First-principles data

| Formula | System | Functional | Remark | Result |
|---|---|---|---|---|
| one F atom replacing one O atom in a-InGaZnO₄ at a reduced density of 4.75 g/cm³ | in place of an O atom that had two Ga neighbors at 1.83 and 1.85 Å and one Zn neighbor at 1.90 Å | DD-PBE0 | a learned potential made the glass; not checked against measurements; one site in one model | (+/−) transition level below the conduction band 0.19 eV |
| the reaction cyclo[C(CCH3)CCHCHCH]* → cyclo[C(CCH2)CCHCHCH]* + H* on Al/Ni-terminated NiAl(110) | - | r²SCAN+rVV10//rev-vdW-DF2 | the same calculation in rev-vdW-DF2 missed its lab check | ETS − EIS, with the adsorbed reactant as initial state 0.57 eV |
| gaseous Pt(MeCp) | name: (methylcyclopentadienyl)platinum | ωB97M-V//ωB97X-D3(BJ) | not checked against measurements | vertical ionization energy 7.03 eV; vertical first electron affinity 1.19 eV; AEA with rearrangement upon electron attachment 1.44 eV |
| gas-phase ion-pair formation e⁻ + Mo(iPrCp)H2 → MoH2⁺ (rearranged) + iPrCp⁻ + e⁻ | - | PBE0-D3(BJ)//ωB97X-D3(BJ) | not checked against measurements | thermodynamic threshold energy at 0 K 8.83 eV |
| Cu_i in amorphous Si₂N₂O | q = 0, mean over supercells | DFT-r2SCAN | not checked against measurements; a learned potential made the glass; charge or spin leaves the guest in some cells; an electronic state is unsure; the guest binds to a flaw of the glass in some cells | energy barrier to migrate 10 Å from the most stable site 1.86 eV |
| near-interface C_O with added F in a-SiO₂/a-InGaZnO₄ (model 2) | z = 4.0 Å into amorphous InGaZnO₄, with z = 0 at interface 1 | HISS | one site in one model; includes a wider rearrangement of the stack; an unsure charge correction; not checked against measurements | ΔE of the passivation reaction with F₂ molecules as reference, EF = midgap of a-InGaZnO₄ (ΔE < 0 exothermic) -3.33 eV; E_reaction (passivation by HF, −1/2 H₂) at EF = E_midgap of a-InGaZnO₄, negative for exothermic -0.29 eV |
| interstitial H near the interface of Hf0.5Zr0.5O2/SiO2 on Si(001) | 0.3 Å into the amorphous SiO2 from interface 4, the lower (001) face of Si against SiO2, bonded to 1 O at charge +1, bonded to 1 Si at charge -1 | TASK | one site in one model; its depth differs with its charge; the same calculation in HSE06 missed its lab check | Fermi energy relative to the Si VBM at which charge states +1 and -1 are equally stable 0.17 eV |
| gas-phase dissociative ionization e⁻ + FeCp(OH) → FeCp + OH⁺ + 2 e⁻ | - | B2GP-PLYP-D3(BJ)//ωB97X-D3(BJ) | not checked against measurements; a ground state's spin is unsure | thermodynamic threshold energy at 0 K 17.41 eV |